DFT results

## a-InGaZnO4 cooled at a rate of 3 × 10¹² K/s, O atom (neighbours Ga at 1.81 Å (which has 3 O), In at 2.15 Å (6 O), In at 2.23 Å (5 O); 2.15 Å from the defect) at an O vacancy (charge +1; the missing O was bonded to 2 In, 1 Ga and 1 Zn; nearest metals Ga at 1.5 Å, Zn at 2.0 Å, In at 2.1 Å, In at 2.6 Å and Zn at 3.3 Å)
r²SCAN results
remark: a learned potential made the glass; this form is never the stable one in HSE06
net s spin on the atom (in its PAW sphere): 0.007 electrons
net p spin on the atom (in its PAW sphere): 0.110 electrons